Simulation summary

Pd2Te in P63/mmc / DFT-PBEsol / density of states N(E) averaged over approximately EF ± 0.2 eV 0.571 states/eV per atom
Heusler LiRh2Si / rev-vdW-DF2 / density of states N(E) averaged over approximately EF ± 0.2 eV 0.244 states/eV per atom / mean magnitude of the group velocity on the Fermi surface 8.877 10⁵ m/s
Cd5Zn in P-6m2 / DFT (LDA) / density of states N(E) averaged over approximately EF ± 0.2 eV 0.212 states/eV per atom
ZrNiCuSi2 in I-4m2, -2.4% uniaxial strain along [100] / DFT-r2SCAN / density of states N(E) averaged over approximately EF ± 0.2 eV 0.268 states/eV per atom / elastic strain energy 5.075 meV/atom / σ_uniaxial (tensile > 0) -4.821 GPa
MoO2I2 in C2/c, at 6 GPa / DFT-HSE06 / density of states N(E) averaged over approximately EF ± 0.2 eV 0.067 states/eV per atom
Cd2LaZn3 in P6/mmm, on the lattice of Mg2LaZn3 / DFT-HSE06 / density of states N(E) averaged over approximately EF ± 0.2 eV 0.340 states/eV per atom
FePdPt2 in P4/mmm, -0.75% uniaxial strain along [110] / DFT (LDA) / density of states N(E) averaged over approximately EF ± 0.2 eV 1.212 states/eV per atom / maximum atom-resolved spin moment 3.074 μ_B
HfVSi in P4/nmm / DFT (LDA) / density of states N(E) averaged over approximately EF ± 0.2 eV 0.451 states/eV per atom
Mg2NbPd3 in P4/mmm, +2% biaxial strain in the (100) plane / DFT-r2SCAN / density of states N(E) averaged over approximately EF ± 0.2 eV 0.417 states/eV per atom / average in-plane stress (tensile positive) 4.519 GPa
Ti3Mo2 in R-3m / optB88-vdW / density of states N(E) averaged over approximately EF ± 0.2 eV 1.327 states/eV per atom
Ti4GaSn in P-6m2, -1.5% biaxial strain in the (11-20) plane / DFT-PBEsol / density of states N(E) averaged over approximately EF ± 0.2 eV 0.999 states/eV per atom / elastic strain energy 5.533 meV/atom / average in-plane stress (tensile positive) -3.766 GPa
CoB2 in P63/mmc, on the lattice of RuB2 / HSEsol / density of states N(E) averaged over approximately EF ± 0.2 eV 0.350 states/eV per atom
PbSiGe2 in C2/m, +3% uniaxial strain along [010] / AM05 / density of states N(E) averaged over approximately EF ± 0.2 eV 0.076 states/eV per atom
Sc3FeO in Pm-3m / DFT (LDA) / density of states N(E) averaged over approximately EF ± 0.2 eV 1.060 states/eV per atom / spin polarisation in the vicinity of the Fermi level 16.70 % / maximum atom-resolved spin moment 1.599 μ_B
MnPt2Ga in Fm-3m / OFR2 / density of states N(E) averaged over approximately EF ± 0.2 eV 0.479 states/eV per atom / mean magnitude of the group velocity on the Fermi surface 6.681 10⁵ m/s / spin polarisation in the vicinity of the Fermi level -14.81 % / maximum atom-resolved spin moment 3.811 μ_B
Mo2VN3 in Amm2 / AM05 / density of states N(E) averaged over approximately EF ± 0.2 eV 0.491 states/eV per atom
Y5Te in P4/mmm / WC / density of states N(E) averaged over approximately EF ± 0.2 eV 1.484 states/eV per atom
La2InSi in Fm-3m / rMS-RPBEl / density of states N(E) averaged over approximately EF ± 0.2 eV 0.842 states/eV per atom / mean magnitude of the group velocity on the Fermi surface 3.985 10⁵ m/s
β-Pt2Si / rMS-RPBEl / density of states N(E) averaged over approximately EF ± 0.2 eV 0.196 states/eV per atom
Sc3NiCu2 in Cmmm, at 8 GPa / DFT-PBEsol / density of states N(E) averaged over approximately EF ± 0.2 eV 0.661 states/eV per atom
GaY2BP4 in Pm / rev-vdW-DF2 / density of states N(E) averaged over approximately EF ± 0.2 eV 0.193 states/eV per atom
InSb in R-3m / optB86b-vdW / density of states N(E) averaged over approximately EF ± 0.2 eV 0.649 states/eV per atom / mean magnitude of the group velocity on the Fermi surface 9.778 10⁵ m/s
ZrAuIn in Cmcm / DFT-HSE06 / density of states N(E) averaged over approximately EF ± 0.2 eV 0.333 states/eV per atom
ScZr2Al in I-4m2 / SCAN / density of states N(E) averaged over approximately EF ± 0.2 eV 0.734 states/eV per atom / mean magnitude of the group velocity on the Fermi surface 2.483 10⁵ m/s
YZr2 in R-3m / optB86b-vdW / density of states N(E) averaged over approximately EF ± 0.2 eV 1.382 states/eV per atom / mean magnitude of the group velocity on the Fermi surface 2.706 10⁵ m/s
Hf2VPt in Fm-3m / DFT-HSE06 / density of states N(E) averaged over approximately EF ± 0.2 eV 0.781 states/eV per atom / spin polarisation in the vicinity of the Fermi level -31.38 % / maximum atom-resolved spin moment 2.173 μ_B
DyRuSi3 in I4mm / PBEsol+SOC (remark: doubtful) / density of states N(E) averaged over approximately EF ± 0.2 eV 1.444 states/eV per atom
C40 TaSi2, at 10 GPa / DFT-r2SCAN / density of states N(E) averaged over approximately EF ± 0.2 eV 0.302 states/eV per atom
TiWCN in Pmn21 / DFT-HSE06 / density of states N(E) averaged over approximately EF ± 0.2 eV 0.622 states/eV per atom
MgSc2Zr in P4mm / DFT-r2SCAN / density of states N(E) averaged over approximately EF ± 0.2 eV 1.069 states/eV per atom / mean magnitude of the group velocity on the Fermi surface 2.227 10⁵ m/s / isotropically averaged Drude plasma energy 2.821 eV / bare in-plane plasma frequency ωp,ab 3.221 eV / ħω_p,c 1.768 eV / ρ0λ averaged over transport directions 19.59 10⁻¹⁶ Ω m²
CaPtSn in P4/nmm / HISS / density of states N(E) averaged over approximately EF ± 0.2 eV 0.443 states/eV per atom
Cu5Si in P-62m, -3% uniaxial strain along [11-20] / DFT-HSE06 / density of states N(E) averaged over approximately EF ± 0.2 eV 0.215 states/eV per atom / elastic strain energy 0.836 meV/atom / σ_uniaxial (tensile > 0) -1.184 GPa